First-principles data

Task: estimate the MACE-MPA-0 (machine-learned potential) result for Hf3SnGe2Si2O16 (space group P1) (remark: doubtful: the cell and its end members may not have kept one structure).
Answer: Sn$_{2}$GeSiO$_{8}$–Hf$_{2}$GeSiO$_{8}$ mixing energy (C2 endmembers as reference) 3.189 meV/atom

Q: What does WC give for a sheet of CuNi2I6 (space group C2/m) (2 layers) (remark: not the ground state)?
A: The work function Φ is 5.3 eV.

Task: estimate the BLYP result for V$_{2}$CoNiSiGe (space group I2$_{1}$2$_{1}$2$_{1}$) (remark: doubtful: it includes the strain energy of another functional's geometry).
Answer: formation energy from the elements -0.3 eV/atom

Task: estimate the DFT-HSE06 result for gallium replacing scandium (site 1 of 2) in Sc$_{2}$InAlN$_{4}$ (space group I$\bar{4}$m2) (sublattice concentration 1/8).
Answer: calculated largest eigenvalue gap in the neighborhood of the Fermi level 2.723 eV and calculated highest occupied to lowest unoccupied eigenvalue gap 2.723 eV